With rev-vdW-DF2, we obtain for trigonal ordered Hf0.5Ti0.5S2 (P-3m1, trigonal) (+3.6% biaxial (0001) strain at constant perpendicular cell length) an energy relative to the unstrained cell of 25.95 meV/atom and a mean in-plane stress, positive in tension of 5.251 GPa.
Calculations on tetragonal ordered Sc0.5Al0.5N (P4/mmm, tetragonal) ((001) in-plane biaxial strain of +1.6%) with N12 yield an energy relative to the unstrained cell of 6.615 meV/atom and a mean in-plane stress, positive in tension of 6.777 GPa.
With r2SCAN+D3(BJ), we obtain for BeCdSeTe (Pmm2) (+1.5% biaxial strain in the (100) plane, other dimensions held) an energy relative to the unstrained cell of 4.825 meV/atom and a mean in-plane stress, positive in tension of 1.993 GPa.
Calculations on tetragonal ordered AgCl0.75Br0.25 (I-42m, tetragonal) (+0.75% [001] uniaxial strain) with PBEsol yield an energy relative to the unstrained cell of 0.018 meV/atom and a uniaxial stress, positive in tension of 0.030 GPa.
With GAM, we obtain for tetragonal MgSe (P42/mnm, tetragonal) ((100) in-plane biaxial strain of +0.8%) an energy relative to the unstrained cell of 0.619 meV/atom and a mean in-plane stress, positive in tension of 0.462 GPa.
With MACE-MPA-0 (machine-learned potential), we obtain for rhombohedral MgAl2TiO6 (R3, rhombohedral) (-3.6% strain along the [0001] axis, no transverse cell relaxation) an energy relative to the unstrained cell of 12.23 meV/atom and a uniaxial stress, positive in tension of -11.47 GPa.
Calculations on MgZrN2 (I41/amd) (-3% biaxial strain in the (001) plane, other dimensions held) with MS-PBEl yield an energy relative to the unstrained cell of 39.11 meV/atom and a mean in-plane stress, positive in tension of -18.97 GPa.
With PET-OMAD-S (machine-learned potential), we obtain for ZB InP (shear strain of +1.2% between the [110] and [001] directions) an energy relative to the unstrained cell of 0.526 meV/atom and a shear stress of 0.534 GPa.
With PBEsol+D3(BJ), we obtain for Te (P3121) (+1% uniaxial strain along [0001], other dimensions held) (remark: doubtful: it relaxed to a cell whose proportions differ from the given one's by over 8%) an energy relative to the unstrained cell of 1.040 meV/atom and a uniaxial stress, positive in tension of 1.016 GPa.
With bond-order (force field), we obtain for hexagonal ZnTe (P6422, hexagonal) (-0.8% [1-100] uniaxial strain) (remark: doubtful: it relaxed to a cell whose proportions differ from the given one's by over 8%) an energy relative to the unstrained cell of 0.265 meV/atom and a uniaxial stress, positive in tension of -0.429 GPa.
Calculations on orthorhombic ordered Cd0.6Zn0.4Se0.4Te0.6 (Imm2, orthorhombic) ((010) in-plane biaxial strain of +2%) with LDA yield an energy relative to the unstrained cell of 6.173 meV/atom and a mean in-plane stress, positive in tension of 1.721 GPa.
With PET-MAD-S 1.6 (machine-learned potential), we obtain for tetragonal Hf2GaBi3 (P-4m2, tetragonal) ((001) in-plane biaxial strain of -4.5%) an energy relative to the unstrained cell of 52.38 meV/atom and a mean in-plane stress, positive in tension of -8.672 GPa.